DFT results

[ωB97X-D3(BJ) (ωB97X-V for some structures)] reactant-side complex (gas-phase oxidative addition, Ru(C6H6) + PH3 → RuH(C6H6)(PH2)), on the triplet surface: entropy at 298 K and 1 bar relative to the separated reactants = -130.9 J/(mol K)
[ωB97X-D3(BJ)] product complex (PC) for the ligand exchange RuOF4(g) + TiCl4(g) → RuOClF3(g) + TiCl3F(g), total electron spin 0: entropy at 298 K and 1 bar relative to the separated reactants = -162.0 J/(mol K), Ru-Cl distance (additional bond between the two reactants) = 2.39 Å, Ru-Cl Mayer bond order (additional bond between the two reactants) = 0.76, F-Ti distance (additional bond between the two reactants) = 1.98 Å, F-Ti Mayer bond order (additional bond between the two reactants) = 0.43, O-Cl distance (additional bond between the two reactants) = 3.85 Å
[ωB97X-D3(BJ)] reactant complex of the gas-phase protolysis Ti(N(CH3)2)4 + CH3CH(CH3)OH → Ti(CH3CH(CH3)O)(N(CH3)2)3 + HN(CH3)2, total electron spin 0: entropy at 298 K and 1 bar relative to the separated reactants = -178.4 J/(mol K), total Hirshfeld charge on the first reactant's atoms = 0.05 e
[ωB97X-D3(BJ)] intermediate of the gas-phase abstraction WO2Cl2 + GeH3 → WO2Cl + GeH3Cl, doublet, with both the old and the new bonds, off the path: entropy at 298 K and 1 bar relative to the separated reactants = -139.2 J/(mol K), total Hirshfeld charge on the first reactant's atoms = -0.29 e, net spin population on the first reactant's atoms = 0.96
[ωB97X-D3(BJ)] the reactant complex of the gas-phase ligand exchange Rh(C2H4)2(acac) + AlCl3 → Rh(C2H4)2Cl + Al(acac)Cl2, singlet; acac: acetylacetonate: entropy at 298 K and 1 bar relative to the separated reactants = -161.6 J/(mol K), total Hirshfeld charge on the first reactant's atoms = 0.32 e
[ωB97X-D3(BJ)] reactant complex (RC) for the insertion reaction TaI5 + SiHCl → Ta(SiHClI)I4 in the gas phase, total electron spin 0: entropy at 298 K and 1 bar relative to the separated reactants = -169.3 J/(mol K), Ta-H distance (additional bond between the two reactants) = 1.92 Å, Ta-H Mayer bond order (additional bond between the two reactants) = 0.42, total Hirshfeld charge on the first reactant's atoms = 0.10 e
[ωB97X-D3(BJ)] pre-reactive complex of the abstraction SnCl2 + GeH3 → SnCl + GeH3Cl in the gas phase, multiplicity: doublet: entropy at 298 K and 1 bar relative to the separated reactants = -140.2 J/(mol K), Sn-Ge distance (additional bond between the two reactants) = 2.62 Å, Sn-Ge Mayer bond order (additional bond between the two reactants) = 0.85, total Hirshfeld charge on the first reactant's atoms = -0.09 e, net spin population on the first reactant's atoms = 0.75
[ωB97X-D3(BJ)] the reactant complex of the gas-phase protolysis Sc(CH3O)Cl2 + CH3OH → Sc(CH3O)2Cl + HCl, singlet: entropy at 298 K and 1 bar relative to the separated reactants = -146.2 J/(mol K), total Hirshfeld charge on the first reactant's atoms = -0.28 e